Compound; Case; Method; Remark; Mean Br-Al ICOHP (added Br bonded to 1 Al) [eV]; Mean Br-Al bond order ICOBI (added Br bonded to 1 Al)
AlN(0001), with NH2 on three in four of the top Al atoms and NH3 on the rest, after replacing 6.0 NH2 per nm² by Br; 1.00 nm² cell; r2SCAN+rVV10; "a rebuilt layer, which a real surface needn't reach; from a provisional projection; the polar slab has an unscreened field"; -5.64; 0.73